monoclinic Ca2Mg3Ga2 intermetallic (C2/m, #12) / DFT (r2SCAN) / mean net atomic charge of Ca from Bader analysis: 1.32 e / mean net atomic charge of Mg from Bader analysis: 0.76 e / mean net atomic charge of Ga from Bader analysis: -2.46 e
hexagonal Y3Mg3RhPt2 intermetallic (P-62m, #189) / DFT (r2SCAN) / mean net atomic charge of Y from Bader analysis: 1.65 e / mean net atomic charge of Mg from Bader analysis: 1.41 e / mean net atomic charge of Rh from Bader analysis: -3.54 e / mean net atomic charge of Pt from Bader analysis: -2.82 e
orthorhombic C5H6AgN3O2 (Fdd2, #43) / r2SCAN+rVV10 / mean net atomic charge of Ag from Bader analysis: 0.68 e / mean net atomic charge of C from Bader analysis: 0.73 e / mean net atomic charge of O from Bader analysis: -0.89 e / mean net atomic charge of N from Bader analysis: -0.98 e / mean net atomic charge of H from Bader analysis: 0.06 e
monoclinic calcium rhodium vanadium oxide Ca2RhVO6 (P2_1/c, #14) / DFT (r2SCAN) / mean net atomic charge of Ca from Bader analysis: 1.61 e / mean net atomic charge of Rh from Bader analysis: 1.45 e / mean net atomic charge of V from Bader analysis: 2.32 e / mean net atomic charge of O from Bader analysis: -1.16 e
tetragonal barium lanthanum iron oxide BaLaFe2O6 (P4/mmm, #123) / r2SCAN+U / mean net atomic charge of Ba from Bader analysis: 1.58 e / mean net atomic charge of La from Bader analysis: 2.19 e / mean net atomic charge of Fe from Bader analysis: 1.93 e / mean net atomic charge of O from Bader analysis: -1.27 e
Cs4PtH6 (Im-3m) / r2SCAN+rVV10 / mean net atomic charge of Cs from Bader analysis: 0.57 e / mean net atomic charge of Pt from Bader analysis: 0.07 e / mean net atomic charge of H from Bader analysis: -0.34 e
tetragonal Ba4BiSbN (I4mm, #107) / r2SCAN+rVV10 / mean net atomic charge of Ba from Bader analysis: 1.28 e / mean net atomic charge of Bi from Bader analysis: -1.76 e / mean net atomic charge of Sb from Bader analysis: -1.84 e / mean net atomic charge of N from Bader analysis: -1.54 e
orthorhombic copper chromium titanium sulfide CuCrTiS4 (Pnma, #62) / DFT (r2SCAN) / mean net atomic charge of Cu from Bader analysis: 0.57 e / mean net atomic charge of Cr from Bader analysis: 1.41 e / mean net atomic charge of Ti from Bader analysis: 1.83 e / mean net atomic charge of S from Bader analysis: -0.95 e
monoclinic Cd2P3Cl (C2/c, #15) / DFT (r2SCAN) / mean net atomic charge of Cd from Bader analysis: 0.78 e / mean net atomic charge of P from Bader analysis: -0.28 e / mean net atomic charge of Cl from Bader analysis: -0.71 e
C8H16Mn3N6O16 (P-1) / r2SCAN+U+rVV10 / mean net atomic charge of Mn from Bader analysis: 1.60 e / mean net atomic charge of C from Bader analysis: 1.40 e / mean net atomic charge of O from Bader analysis: -1.29 e / mean net atomic charge of N from Bader analysis: -0.95 e / mean net atomic charge of H from Bader analysis: 0.64 e
CuMg4O5 (I4/mmm) / r2SCAN+U / mean net atomic charge of Cu from Bader analysis: 1.16 e / mean net atomic charge of Mg from Bader analysis: 1.75 e / mean net atomic charge of O from Bader analysis: -1.63 e
monoclinic potassium strontium cerium telluride K2SrCeTe4 (P2/m, #10) / r2SCAN+rVV10 / mean net atomic charge of K from Bader analysis: 0.80 e / mean net atomic charge of Sr from Bader analysis: 1.47 e / mean net atomic charge of Ce from Bader analysis: 1.73 e / mean net atomic charge of Te from Bader analysis: -1.20 e
orthorhombic La2GeNbN5 (Cmc2_1, #36) / DFT (r2SCAN) / mean net atomic charge of La from Bader analysis: 1.94 e / mean net atomic charge of Ge from Bader analysis: 1.92 e / mean net atomic charge of Nb from Bader analysis: 2.34 e / mean net atomic charge of N from Bader analysis: -1.63 e
orthorhombic ScCu2Au intermetallic (Pmmn, #59) / DFT (r2SCAN) / mean net atomic charge of Sc from Bader analysis: 1.63 e / mean net atomic charge of Cu from Bader analysis: -0.24 e / mean net atomic charge of Au from Bader analysis: -1.14 e
tetragonal calcium copper antimonide CaCuSb2 (P4/nmm, #129) / DFT (r2SCAN) / mean net atomic charge of Ca from Bader analysis: 1.40 e / mean net atomic charge of Cu from Bader analysis: -0.12 e / mean net atomic charge of Sb from Bader analysis: -0.64 e
VS2Br2 (P-1) / r2SCAN+rVV10 / mean net atomic charge of V from Bader analysis: 1.56 e / mean net atomic charge of S from Bader analysis: -0.27 e / mean net atomic charge of Br from Bader analysis: -0.50 e
orthorhombic titanium niobium boride Ti2Nb3B6 (Cmmm, #65) / DFT (r2SCAN) / mean net atomic charge of Ti from Bader analysis: 1.37 e / mean net atomic charge of Nb from Bader analysis: 1.12 e / mean net atomic charge of B from Bader analysis: -1.02 e
tetragonal titanium phosphide Ti2P (I4/mmm, #139) / DFT (r2SCAN) / mean net atomic charge of Ti from Bader analysis: 1.01 e / mean net atomic charge of P from Bader analysis: -2.02 e
monoclinic SI2O6 (C2/c, #15) / r2SCAN+rVV10 / mean net atomic charge of S from Bader analysis: 4.03 e / mean net atomic charge of I from Bader analysis: 1.69 e / mean net atomic charge of O from Bader analysis: -1.23 e
orthorhombic calcium lead bismuth fluoride Ca4PbBiF (Cmcm, #63) / r2SCAN+rVV10 / mean net atomic charge of Ca from Bader analysis: 1.38 e / mean net atomic charge of Pb from Bader analysis: -2.49 e / mean net atomic charge of Bi from Bader analysis: -2.11 e / mean net atomic charge of F from Bader analysis: -0.93 e
rhombohedral magnesium iron palladium oxide MgFe2PdO6 (R3, #146) / r2SCAN+U / mean net atomic charge of Mg from Bader analysis: 1.76 e / mean net atomic charge of Fe from Bader analysis: 1.92 e / mean net atomic charge of Pd from Bader analysis: 1.48 e / mean net atomic charge of O from Bader analysis: -1.18 e
tetragonal Sr3CaMn2FeO10 (I4mm, #107) / r2SCAN+U / mean net atomic charge of Sr from Bader analysis: 1.60 e / mean net atomic charge of Ca from Bader analysis: 1.64 e / mean net atomic charge of Mn from Bader analysis: 2.00 e / mean net atomic charge of Fe from Bader analysis: 1.98 e / mean net atomic charge of O from Bader analysis: -1.24 e
CsRb3K2I6 (C2/m) / r2SCAN+rVV10 / mean net atomic charge of Cs from Bader analysis: 0.80 e / mean net atomic charge of Rb from Bader analysis: 0.82 e / mean net atomic charge of K from Bader analysis: 0.84 e / mean net atomic charge of I from Bader analysis: -0.82 e
InRhIrO6 (P-31c) / DFT (r2SCAN) / mean net atomic charge of In from Bader analysis: 2.04 e / mean net atomic charge of Rh from Bader analysis: 1.61 e / mean net atomic charge of Ir from Bader analysis: 2.11 e / mean net atomic charge of O from Bader analysis: -0.96 e